First-principles data

r²SCAN+rVV10 gives HfZrBiSb (No. 187) an occupation n_5d per Hf atom of 3.1, a centroid of the occupied Hf 5d PDOS (E_F = 0) of -2.77 eV, an occupation n_4d per Zr atom of 3.2, a centroid of the occupied Zr 4d PDOS (E_F = 0) of -2.44 eV, an occupation n_6s per Bi atom of 1.6 and a centroid of the occupied Bi 6s PDOS (E_F = 0) of -11.54 eV.